Calculated properties

tetragonal Na$_{2}$K$_{2}$PoTe (space group No. 99), 1/1 superlattice
functional: r²SCAN
conduction-band effective mass: 0.22 m0

WFePt2 (space group P4/mmm)
functional: PBEsol+DMFT
maximum PM-phase persistent d-shell moment: 2.598 Bohr magnetons
max. d-shell μ$_{inst}$: 2.800 Bohr magnetons

ZrTiMn4 (space group F-43m)
functional: BLYP
density of electronic states g(E) within roughly 0.4 eV on either side of the Fermi level: 1.235 states/eV per atom
spin polarisation near the Fermi level: 20.52 %
maximum atom-resolved spin moment: 0.701 Bohr magnetons

KNaIn2As2 (space group P21/m), 2 + 2 superlattice
functional: PBEsol
theoretical band gap: 0.3 eV

orthorhombic CoGe (space group No. 62)
functional: HSE06
density of electronic states g(E) within roughly 0.4 eV on either side of the Fermi level: 0.480 states/eV per atom

orthorhombic YSi$_{3}$ (space group No. 63)
functional: AM05
remark: doubtful: it includes the strain energy of another functional's geometry
ΔE$_{f}$: -0.4 eV/atom

tetragonal V$_{4}$Mo (space group No. 87)
functional: r²SCAN
density of electronic states g(E) within roughly 0.4 eV on either side of the Fermi level: 1.296 states/eV per atom

rhombohedral ordered Na$_{0.5}$Li$_{0.5}$CaCl$_{3}$ (space group No. 146), 1/1 superlattice
functional: MN12-SX
theoretical band gap: 6.5 eV

orthorhombic CuFeSr$_{2}$O$_{4}$ (space group No. 38), 1/1 superlattice
functional: r²SCAN
crystallographic density D$_{x}$: 5.118 g/cm³
mean nearest-neighbour distance: 2.066 Å
length of lattice vector a: 3.943 Å
unit-cell parameter b: 3.604 Å
c: 16.38 Å
mean nearest-neighbour (NN) distance of copper for a coordination number of 4: 1.970 Å

tetragonal Pt$_{6}$Sr$_{2}$BC (space group No. 99), 1/1 superlattice
functional: HSE06
atomic volume: 16 Å^3/atom

Sb2S2Te, sheet, two layers, turned 180°, S over S
functional: r2SCAN+rVV10
VBM depth below vacuum: 6.0 eV

orthorhombic AgTa (space group No. 67)
functional: vdW-DF2
density of electronic states g(E) within roughly 0.4 eV on either side of the Fermi level: 0.693 states/eV per atom